Simulation summary

Compound & Case & Theory & Remark & Result \\
\hline
C$_2$H$_5$(a) → CH$_3$CH(a) + H(a) on Al$_3$Sc(111)-Al/Sc & - & rev-vdW-DF2 & not checked against measurements & reaction energy (each species adsorbed separately) -0.35 eV \\
isolated neutral S–S diatomic system & lowest-lying state found, unrestricted orbitals & scalar-relativistic LDA & unlike r2SCAN's & net number of unpaired spins (0.4 Å apart) 2; net number of unpaired spins (0.45 Å apart) 2; net number of unpaired spins (0.5 Å apart) 2; net number of unpaired spins (0.6 Å apart) 2; net number of unpaired spins (0.7 Å apart) 2 \\
clean Ru(0001) & surface Ru atom (bonded to 9 Ru, and to N of the adsorbate; 0.1 Å above the adsorbate-free surface's top heavy atom) beside reacted SiMe3(NHSiMe3) (split into C5H16NSi2 (on Ru) and CH3 (on Ru)), surface concentration Γ = 0.99 nm⁻² & PBEsol ΔSCF on r2SCAN+rVV10 geometries & its lab check passed, but had no case like this; other products may be lower & core-level Ru 3d5/2 binding energy (from the Fermi level, calibrated to one measured line) 279.85 eV; core-level Ru 3d5/2 binding-energy shift (relative to the substrate's own line) -0.14 eV \\
H/Ge(100)-(2×1) at 1 ML coverage (one H on each dimerized Ge) & band of the antisymmetric C-H stretch of CH3 bonded to C (6 modes per cell) at the reacting site after the step Ge-H* + Hf(NEtMe)4 → Ge-Hf(NEtMe)3* + HNEtMe, cell area 1.3 nm² & r2SCAN+rVV10 & the product may have lower forms & harmonic wavenumber of the band's lowest mode 3090 cm-1; harmonic wavenumber of the band's highest mode 3109 cm-1; harmonic wavenumber (as seen by a field normal to the surface) 3101 cm-1; harmonic wavenumber (as seen by a field parallel to the surface) 3095 cm-1 \\